crystal	space group	system	functional	result
AgNiFeF6	P-31c	-	r²SCAN+U	per-axis rms displacement of Ag atoms from equilibrium at 298 K 0.125 Å; per-axis rms displacement of Ni atoms from equilibrium at 298 K 0.108 Å; per-axis rms displacement of Fe atoms from equilibrium at 298 K 0.107 Å; per-axis rms displacement of F atoms from equilibrium at 298 K 0.135 Å
TiIrPtZn	I-4m2, tetragonal	-	r2SCAN	highest phonon energy ħω_max 39 meV
La₆Cu₆O₁₇	P312, trigonal	-	r2SCAN	per-axis rms displacement of La atoms from equilibrium at 0 K 0.033 Å; per-axis rms displacement of Cu atoms from equilibrium at 0 K 0.038 Å; per-axis rms displacement of O atoms from equilibrium at 0 K 0.061 Å
CsAgTeS₃	P2₁/c, monoclinic	calculated at 300 K	r²SCAN+rVV10	phonon thermal conductivity 0.62 W/mK; κL (isotopically pure) 0.63 W/mK; phonon thermal conductivity for a grain size of 100 nm 0.52 W/mK; phonon thermal diffusivity 0.46 mm²/s; isochoric heat capacity per unit volume 1.35 MJ/(m³ K); heat-capacity-weighted anharmonic linewidth-to-frequency ratio in percent 4.9